Simulation summary

Q: What does harmonic transition-state theory on rev-vdW-DF2 give for MoNF* → MoF* + N* on the Mo/N-terminated β-Mo₂N(001) surface (remark: this method missed its lab check on barriers; the surface itself rearranges)?
A: The log10 of the forward rate constant in s⁻¹ (200 °C) is 2.8, the log10 of the forward rate constant in s⁻¹ (300 °C) is 4.7, the log10 of the forward rate constant in s⁻¹ (400 °C) is 5.9 and the log10 of the backward rate constant in s⁻¹ (300 °C, per site at unit coverages) is 5.9.

Task: estimate the r2SCAN+rVV10 result for N/Mo(110) with 10.7 N atoms nm⁻² adsorbed on the originally clean surface (surface unit cell of 0.84 nm²) (remark: a rebuilt layer, which a real surface needn't reach; this method missed its lab check on level shifts).
Answer: work function 4.52 eV and change in work function from the unmodified surface -0.14 eV

Task: estimate the r2SCAN meta-GGA result for a Zn atom (bonded to 4 O; 2.35 Å from the defect) at interstitial H (charge -1; as a hydroxyl; nearest metals Zn at 2.3 Å, Zn at 2.5 Å, Zn at 2.6 Å, In at 2.7 Å and Ga at 3.3 Å) in amorphous form of InGaZnO₄ (remark: not checked against measurements; a learned potential made the glass; it may ionize in a larger cell; metals trap two of the electrons, and in HSE06 such forms are almost never as stable as charge +1; without the cell's charged background, about 0.2 eV higher per unit of positive charge; with the core hole its sign may differ).
Answer: initial-state Zn 1s binding-energy shift (relative to its element's mean in the defect-free film) -0.31 eV and initial-state Zn 1s binding-energy shift (relative to the same atom without the defect) -0.51 eV

Task: estimate the r2SCAN meta-GGA result for an O atom (bonded to 1 In and 2 Zn; 3.68 Å from the defect) at an O vacancy (charge +2; the missing O was bonded to 1 Ga and 2 Zn; nearest metals Zn at 2.4 Å, Zn at 2.5 Å, Ga at 3.0 Å, Zn at 3.6 Å and Zn at 3.6 Å) in amorphous In-Ga-Zn-O (In:Ga:Zn = 1:1:2) (remark: not checked against measurements; a learned potential made the glass; without the cell's charged background, about 0.2 eV higher per unit of positive charge; with the core hole its sign may differ).
Answer: initial-state O 1s binding-energy shift (relative to its element's mean in the defect-free film) -0.46 eV and initial-state O 1s binding-energy shift (relative to the same atom without the defect) 0.01 eV